DFT results

Compound & Symmetry & Functional & Remark & Result \\
\hline
Pr2BC & C2/m & r2SCAN+rVV10 & - & elastic constant (C46) 1.2 GPa \\
La$_3$Pd$_4$Ag$_2$ & C2/m, #12 & DFT-r2SCAN & - & absorption of a small sphere in water (400 to 700 nm) 17 μm²/μm³; absorption of a small sphere in water (700 to 1350 nm) 6.7 μm²/μm³ \\
FeRh3Al2 & P4/mmm & DFT-r2SCAN & - & bulk modulus 216 GPa \\
CuInS$_2$ & Pna2$_1$, #33 & DFT-r2SCAN & - & distance to the next valence band 0.00 eV \\
CuInZrTe$_2$S & Cmcm, #63 & r2SCAN+SOC & - & r2SCAN gap with the coupling 0.00 eV \\
Ba$_3$Sr$_4$(BO$_3$)$_3$F$_5$ & P6$_3$mc, #186 & DFT-r2SCAN & - & hole mass (along c) 17 m_e \\
C$_{10}$H$_{11}$N$_3$O$_3$ & Cc, #9 & r2SCAN+rVV10 shifted to the HSE06 gap & - & refractive index at long wavelengths 1.87; electronic permittivity 3.51; refractive index at 589 nm 1.98; birefringence at long wavelengths 0.441; birefringence at 589 nm 0.576; Abbe number 8.9 \\
Cr$_3$B$_7$O$_{13}$I & F$\bar{4}$3c, #219 & r2SCAN+U & - & bulk modulus 166 GPa \\
Sr$_2$Cu$_3$O$_4$Cl$_2$ & I4/mmm, #139 & DFT-r2SCAN & - & bulk over shear modulus 1.98; longitudinal sound speed 4.94 km/s; transverse sound speed 2.72 km/s; mean sound speed 3.03 km/s; Debye temperature 349 K; minimum lattice thermal conductivity 0.87 W/(m K) \\
Sc$_2$VInN & P4/mmm, #123 & DFT-r2SCAN & - & unscreened plasma energy of free electrons 2.43 eV; lowest plasmon 14.23 eV; sunlight absorbed by an opaque piece 53 %; daylight through a 10 nm film 22 %; width of hyperbolic range 0.00 eV; mean interband ε2 from 800 to 2500 nm 19 \\
GaSnMoO$_6$ & P4$_2$nm, #102 & r2SCAN+U & - & field gradient Vzz (Mo) 9.24 ×10²¹ V/m²; field gradient's asymmetry (Mo) 0.82; quadrupole coupling size (Mo) 4.92 MHz; highest NQR line (Mo) 1.34 MHz \\
SrCa3Co & P21/m & DFT-r2SCAN & - & electrons per atom (filled shells, Co 3d) 7.9; band centre from the Fermi level (filled shells, Co 3d) -2.21 eV \\
BiInTe & Pnma, #62 & GW (G₀W₀@r2SCAN) & - & theoretical band gap 1.04 eV \\
IrPd$_2$Zn$_5$ & I4/mmm, #139 & DFT-r2SCAN & - & interband ε2 (3 eV) 8.5; interband ε2 (5 eV) 8.0 \\
Rb2Ag2SnCl6 & C2/m & r2SCAN+rVV10 & - & theoretical least direct gap with spin-orbit coupling 2.47 eV \\
Au$_2$Al & Pnma, #62 & DFT-r2SCAN & - & resistivity times mean free path along worst axis 22.6 ×10⁻¹⁶ Ω m² \\
Sr$_4$Sb$_2$S & Cmce, #64 & r2SCAN+rVV10 & - & elastic constant (C44) 19.0 GPa; elastic constant (C55) 31.5 GPa; elastic constant (C66) 14.8 GPa \\
Sr5Al5Bi & P-6m2 & DFT-r2SCAN & metallic, and in good metals electrons carry most of the heat & bulk over shear modulus 1.55; longitudinal sound speed 4.12 km/s; transverse sound speed 2.43 km/s; mean sound speed 2.69 km/s; Debye temperature 260 K; minimum lattice thermal conductivity 0.53 W/(m K) \\
Ti$_3$Ir$_2$Ga & P4/mmm, #123 & DFT-r2SCAN & - & field gradient Vzz (Ga) -9.19 ×10²¹ V/m²; field gradient's asymmetry (Ga) 0.00; quadrupole coupling size (Ga) 38.0 MHz; highest NQR line (Ga) 19.0 MHz \\
Bi$_3$AsO$_7$ & C222$_1$, #20 & DFT-r2SCAN & - & electron mass (along c) 0.34 m_e; electron mass (along b) 0.66 m_e; electron mass (along a) 0.84 m_e \\
CaPaV$_2$O$_8$ & I$\bar{4}$m2, #119 & DFT-r2SCAN & - & magnetisation 0.072 T; spin polarisation at Fermi level 100 % \\
half-Heusler HfIrSb & F$\bar{4}$3m, #216 & r2SCAN shifted to the HSE06 gap & - & refractive index at long wavelengths 3.67; electronic permittivity 13.5; refractive index at 589 nm 4.25; onset of direct absorption at 1 per μm 1.72 eV; theoretical onset above band gap 0.06 eV; onset of direct absorption at 10 per μm 2.64 eV \\
C$_{13}$H$_{14}$CoN$_2$O$_8$S$_2$ & P$\bar{1}$, #2 & r2SCAN+rVV10 & - & magnetic moment 0.07 μB/atom \\
KMgVO$_4$ & R$\bar{3}$, #148 & r2SCAN shifted to the HSE06 gap & - & onset of direct absorption at 1 per μm 5.46 eV; theoretical onset above band gap 0.02 eV; onset of direct absorption at 10 per μm 5.47 eV; direct absorption at 589 nm 0.00 per μm; efficiency of an ideal solar cell 0.5 μm thick by direct absorption 0.0 % \\
Na$_2$CuAlF$_7$ & Imma, #74 & r2SCAN+U & - & nearest neighbours (Al–F) 1.80 Å; nearest neighbours (Cu–F) 1.90 Å; nearest neighbours (Na–F) 2.21 Å \\
Li$_3$VO$_4$·8H$_2$O & P1, #1 & r2SCAN+rVV10 & - & mean Bader charge (Li) 0.90 e; mean Bader charge (V) 2.26 e; mean Bader charge (O) -1.26 e; mean Bader charge (H) 0.64 e \\
RbLiPuBr$_5$ & C2/c, #15 & r2SCAN+rVV10 & - & theoretical band gap 1.03 eV \\
SnSeS & P6$_3$mc, #186 & r2SCAN+rVV10 & - & electron mass (in the ab plane) 0.32 m_e; electron mass (along c) 0.51 m_e \\
CdGa$_2$SiO$_6$ & C2/c, #15 & DFT-r2SCAN & - & electron density of states mass 0.36 m_e; effective density of conduction states at 300 K 5.4e+18 per cm³; distance to the next conduction band 2.65 eV; hole mass 15 m_e; hole density of states mass 18 m_e; effective density of valence states at 300 K 1.9e+21 per cm³ \\
InCrO$_2$ & R$\bar{3}$m, #166 & r2SCAN+U & - & formation energy -1.87 eV/atom \\
CrMnFe2 & P4mm & DFT-r2SCAN & - & reflectance (450 nm) 52 %; reflectance (550 nm) 56 %; reflectance (633 nm) 56 %; reflectance (650 nm) 57 % \\
Ba$_2$Ag$_3$Zn$_4$In & P$\bar{4}$m2, #115 & DFT-r2SCAN & - & colour CIELAB (L*) 86; colour CIELAB (a*) 0.00; colour CIELAB (b*) 4; colour CIELAB (C*) 4 \\